[HSE06 hybrid DFT] CsYZnTe2Se [No. 63]: calculated direct band gap = 2.12 eV, calculated band gap with SOC = 1.93 eV, calculated lowest direct energy gap with spin–orbit effects = 1.93 eV
[HSE06 hybrid DFT] Mn3Cr3Nb2O16 [No. 1]: calculated direct band gap = 1.98 eV
[HSE06 hybrid DFT] Li2DyYS4 [No. 10] (remark: 4f levels left out): calculated direct band gap = 2.87 eV
[r2SCAN+rVV10] C16H14N4OS [No. 2]: calculated direct band gap = 3.12 eV
[HSE06 hybrid DFT] C32H28Cl2CuN4 [No. 2]: calculated direct band gap = 3.05 eV
[HSE06 hybrid DFT] ordered Hf0.5Zr0.5Se3 [No. 6]: calculated direct band gap = 1.32 eV, calculated band gap with SOC = 0.88 eV, calculated lowest direct energy gap with spin–orbit effects = 1.26 eV
[HSE06 hybrid DFT] CrReO4 [No. 12]: calculated direct band gap = 1.37 eV
[HSE06 hybrid DFT] Cs4AgAuSb2 [No. 12]: calculated direct band gap = 1.76 eV, calculated band gap with SOC = 1.63 eV, calculated lowest direct energy gap with spin–orbit effects = 1.72 eV
[r2SCAN+rVV10] Cs4GaI5 [I4]: calculated direct band gap = 3.57 eV, calculated band gap with SOC = 3.47 eV
[HSE06 hybrid DFT] Hf3O3N2 [Cmcm]: calculated direct band gap = 4.74 eV, calculated band gap with SOC = 4.57 eV, calculated lowest direct energy gap with spin–orbit effects = 4.73 eV
[HSE06 hybrid DFT] BaBeNpN3 [No. 2]: calculated direct band gap = 2.15 eV
[HSE06 hybrid DFT] CdAmTiSbO7 [No. 74]: calculated direct band gap = 2.66 eV